{"compound": "ScTc2", "space_group": "I4/mmm, no. 139", "method": "DFT (r2SCAN)", "volumetric mass density [g cm⁻³]": 8.32, "energy relative to competing phases [meV/atom]": 84, "cohesive energy of the solid [eV per atom]": 5.75, "DOS at EF [per eV per atom]": 0.49}
{"compound": "ZrFe5", "space_group": "F-43m", "method": "DFT (r2SCAN)", "volumetric mass density [g cm⁻³]": 7.55, "energy relative to competing phases [meV/atom]": -9, "cohesive energy of the solid [eV per atom]": 4.95, "DOS at EF [per eV per atom]": 0.39}
{"compound": "Nb2Se", "space_group": "P4/nmm", "method": "DFT (r2SCAN)", "volumetric mass density [g cm⁻³]": 7.48, "energy relative to competing phases [meV/atom]": -20, "cohesive energy of the solid [eV per atom]": 5.75, "DOS at EF [per eV per atom]": 0.65}
{"compound": "LuAlO3", "space_group": "P63cm", "method": "DFT (r2SCAN)", "volumetric mass density [g cm⁻³]": 7.43, "energy relative to competing phases [meV/atom]": 62, "cohesive energy of the solid [eV per atom]": 6.84, "measured": "LuAlO3 (perovskite, Pnma): density 8.34 g/cm³ (single crystal)"}
{"compound": "Cu3FeTa3O12", "space_group": "R-3, no. 148", "method": "r2SCAN+U", "volumetric mass density [g cm⁻³]": 7.71, "energy relative to competing phases [meV/atom]": 19}
{"compound": "KNiO2", "space_group": "Pmmn", "method": "r2SCAN+U", "volumetric mass density [g cm⁻³]": 3.85, "energy relative to competing phases [meV/atom]": 108}
{"compound": "Rb6PtGe2O2S6", "space_group": "P-1, no. 2", "method": "rev-vdW-DF2", "volumetric mass density [g cm⁻³]": 3.83, "energy relative to competing phases [meV/atom]": 38}
{"compound": "Cu(BF4)F", "space_group": "P-1", "method": "r2SCAN+U+rVV10", "volumetric mass density [g cm⁻³]": 3.48, "energy relative to competing phases [meV/atom]": -39}
{"compound": "BaN4", "space_group": "Pmmn, no. 59", "method": "DFT (r2SCAN)", "volumetric mass density [g cm⁻³]": 3.45, "cohesive energy of the solid [eV per atom]": 4.56, "DOS at EF [per eV per atom]": 0.246}
{"compound": "ScZrN2", "space_group": "P6_3/mmc, no. 194", "method": "r2SCAN+rVV10", "volumetric mass density [g cm⁻³]": 5.86, "energy relative to competing phases [meV/atom]": 67, "cohesive energy of the solid [eV per atom]": 7.06, "DOS at EF [per eV per atom]": 0.23}
{"compound": "Dy2Fe12As7", "space_group": "P-6, no. 174", "method": "DFT (r2SCAN)", "volumetric mass density [g cm⁻³]": 8.10, "energy relative to competing phases [meV/atom]": 93, "DOS at EF [per eV per atom]": 0.53}
{"compound": "TlTaS3", "space_group": "Pnma", "method": "r2SCAN+rVV10", "volumetric mass density [g cm⁻³]": 6.96, "energy relative to competing phases [meV/atom]": -36, "cohesive energy of the solid [eV per atom]": 4.94}
{"compound": "Mn2NiGa2B2", "space_group": "P2/m", "method": "DFT (r2SCAN)", "volumetric mass density [g cm⁻³]": 7.44, "energy relative to competing phases [meV/atom]": 161, "cohesive energy of the solid [eV per atom]": 4.43, "DOS at EF [per eV per atom]": 0.25}
{"compound": "PbLaInTe3", "space_group": "Imm2", "method": "r2SCAN+rVV10", "volumetric mass density [g cm⁻³]": 6.63, "energy relative to competing phases [meV/atom]": 83, "cohesive energy of the solid [eV per atom]": 3.88}
{"compound": "K2Cu3O2I", "space_group": "R-3m", "method": "DFT (r2SCAN)", "volumetric mass density [g cm⁻³]": 3.58, "energy relative to competing phases [meV/atom]": 30, "cohesive energy of the solid [eV per atom]": 3.54}
{"compound": "TmMgGa", "space_group": "P-62m, no. 189", "method": "DFT (r2SCAN)", "volumetric mass density [g cm⁻³]": 6.75, "energy relative to competing phases [meV/atom]": -37, "DOS at EF [per eV per atom]": 0.11}
{"compound": "ScCr(BO3)2", "space_group": "R-3, no. 148", "method": "r2SCAN+U", "volumetric mass density [g cm⁻³]": 3.81, "energy relative to competing phases [meV/atom]": 2}
{"compound": "Ni5AlTe2", "space_group": "I4/mmm", "method": "r2SCAN+rVV10", "volumetric mass density [g cm⁻³]": 7.45, "energy relative to competing phases [meV/atom]": -30, "cohesive energy of the solid [eV per atom]": 4.51, "DOS at EF [per eV per atom]": 0.36}
{"compound": "Hf2Sb3", "space_group": "P4/nmm, no. 129", "method": "r2SCAN+rVV10", "volumetric mass density [g cm⁻³]": 10.15, "energy relative to competing phases [meV/atom]": 107, "cohesive energy of the solid [eV per atom]": 4.81, "DOS at EF [per eV per atom]": 0.32}
{"compound": "CaLaMg2Au3Te2", "space_group": "P4/nmm, no. 129", "method": "DFT (r2SCAN)", "volumetric mass density [g cm⁻³]": 7.63, "cohesive energy of the solid [eV per atom]": 3.72, "DOS at EF [per eV per atom]": 0.244}
{"compound": "Re7Ir", "space_group": "Pmma", "method": "DFT (r2SCAN)", "volumetric mass density [g cm⁻³]": 21.27, "energy relative to competing phases [meV/atom]": 11, "cohesive energy of the solid [eV per atom]": 7.60, "DOS at EF [per eV per atom]": 0.70}
{"compound": "CsCaWReO8", "space_group": "P3m1", "method": "DFT (r2SCAN)", "volumetric mass density [g cm⁻³]": 4.29, "energy relative to competing phases [meV/atom]": 64, "cohesive energy of the solid [eV per atom]": 5.82}
{"compound": "Mn2HF3", "space_group": "P4/nmm, no. 129", "method": "r2SCAN+U", "volumetric mass density [g cm⁻³]": 4.26}
{"compound": "Ba2CeO4", "space_group": "Pbam", "method": "DFT (r2SCAN)", "volumetric mass density [g cm⁻³]": 6.12, "energy relative to competing phases [meV/atom]": -11, "cohesive energy of the solid [eV per atom]": 6.02}